DFT results

Tin incorporated on the arsenic sublattice in cubic ordered In0.75Al0.25As in P-43m (an ordered alloy) was studied in DFT-HSE06, where its closest tin–aluminum distance, charge state +1 equals 2.62 Å, its distance of the Sn atom from the lattice site, charge +1 equals 0.12 Å, its closest tin–aluminum distance, charge state -1 equals 2.59 Å and its distance of the Sn atom from the lattice site, charge -1 equals 0.04 Å.